Computed values

Within r²SCAN+rVV10, the (012) face of Bi2Au2Ba [P21/m] (remark: perhaps lowered by a distortion) is found to have a surface energy per unit area of 0.68 J/m².
The (331) face of Cu2TiZr3 [Fd-3m] was studied in r²SCAN, where its surface energy per unit area equals 1.93 J/m².
The (103) face of Ni2Fe3 [P4/mmm] was studied in r²SCAN, where its surface energy per unit area equals 2.52 J/m².
The (010) face of CuCoZr [Cmcm] (spin polarization neglected) was studied in r²SCAN, where its surface energy per unit area equals 2.07 J/m².
Within r²SCAN+rVV10, the (118) face of Hg4MgO5 [I-4m2] (remark: perhaps lowered by a distortion) is found to have a surface energy per unit area of 0.57 J/m².
Within GGA-PBEsol, the (11-1) surface of CuNbO3 [C2/m] is found to have a surface energy per unit area of 0.64 J/m².
Within r²SCAN+rVV10, the (110) face of ZnCdMg2S4 [I-42m] is found to have a surface energy per unit area of 0.71 J/m².
Within r²SCAN+rVV10, the (012) surface of Ca3Pd2Al9 [Immm] is found to have a surface energy per unit area of 1.25 J/m².
The (01-13) face of Ho2TeS2 [P-3m1] was studied in r²SCAN, where its surface energy per unit area equals 0.60 J/m².
The (111) face of Al3Os [P42/mnm] was studied in r²SCAN+rVV10, where its surface energy per unit area equals 1.93 J/m².
Within r²SCAN, the (101) face of CuPdLaSi2 [I-4m2] is found to have a surface energy per unit area of 1.48 J/m².
The (031) surface of Ir2Zn2B [Cmcm] was studied in r²SCAN (remark: perhaps lowered by a distortion), where its surface energy per unit area equals 1.79 J/m².
The (11-2) face of Sc3N2 [C2/m] was studied in r²SCAN, where its surface energy per unit area equals 1.29 J/m².
The (112) face of Al2ScSi [P4/mmm] was studied in r²SCAN, where its surface energy per unit area equals 0.97 J/m².
Within r²SCAN, the (21-32) face of Cu2Ni3La [P6/mmm] (spin polarization neglected) is found to have a surface energy per unit area of 1.74 J/m².
The (110) face of Ga3AuNd [I4mm] was studied in r²SCAN, where its surface energy per unit area equals 1.07 J/m².